Computed values

According to DFT (r2SCAN), Sc8PdCu2 (C2/m) has a formation energy per atom of -0.3 eV/atom.